## triclinic Cs2PbO2 (space group P-1, no. 2)
DFT (PBEsol) results
formation energy: -1.3 eV/atom

## trigonal Zr6N6TeS2 (space group P-31m, no. 162)
PET-OMAD-S (machine-learned potential) results
formation energy: -1.7 eV/atom

## cubic ordered Ba0.25Sr0.75Po (space group Pm-3m, no. 221)
DFT (PBEsol) results
formation energy: -1.5 eV/atom

## rhombohedral ScInGaAlO6 (space group R3, no. 146)
r2SCAN meta-GGA results
formation energy: -2.7 eV/atom

## NiCu2Zn3 (space group P4/mmm)
PET-OMat-S (machine-learned potential) results
formation energy: -0.1 eV/atom

## tetragonal Zr2Pt12CuAg (space group I4/mmm, no. 139)
PET-OMAD-S (machine-learned potential) results
formation energy: -0.6 eV/atom

## orthorhombic Zn3STe2 (space group Imm2, no. 44)
BEEF-vdW results
remark: doubtful: it includes the strain energy of another functional's geometry
formation energy: -0.6 eV/atom

## orthorhombic LaLuO2Bi2S4 (space group Imma, no. 74)
SevenNet-0+D3(BJ) (machine-learned potential) results
formation energy: -1.9 eV/atom

## tetragonal Pt7Cu5 (space group P4mm, no. 99)
r2SCAN meta-GGA results
formation energy: -0.1 eV/atom

## tetragonal AgCu5 (space group P4/mmm, no. 123)
DFT (PBEsol) results
formation energy: 0.1 eV/atom

## orthorhombic CaGe2O5
vdW-DF-C09 results
remark: doubtful: it includes the strain energy of another functional's geometry
formation energy: -2.2 eV/atom

## Y5ScAs3Te3 (space group Cm)
MACE-MPA-0 (machine-learned potential) results
formation energy: -1.5 eV/atom

## monoclinic Y2VIr2Rh (space group C2/m, no. 12)
DFT-LDA results
remark: doubtful: it includes the strain energy of another functional's geometry
formation energy: -0.8 eV/atom

## triclinic Zn2HgS3 (space group P1, no. 1)
r²SCAN+D3(BJ) results
formation energy: -0.6 eV/atom

## rhombohedral Ga4AlP3As2 (space group R3m, no. 160)
DFT (PBEsol) results
formation energy: -0.4 eV/atom

## monoclinic Ba2Zn2Se3S (space group Pm, no. 6)
HSE06 hybrid DFT results
formation energy: -1.5 eV/atom